First-principles data

a-InGaZnO4 (low density, 4.75 g/cc), In atom (bonded to 5 O; 4.00 Å from the defect) at interstitial H (charge -1; as a hydroxyl; nearest metals Zn at 2.4 Å, In at 2.6 Å, In at 2.6 Å, In at 2.9 Å and Zn at 3.2 Å) by HSE06 on r²SCAN geometries (remark: such values missed their lab check, which had only other elements; a learned potential made the glass; it may ionize in a larger cell; metals trap two of the electrons, and in HSE06 such forms are almost never as stable as charge +1) → C_Q (e²qQ/h) of ¹¹⁵In 159 MHz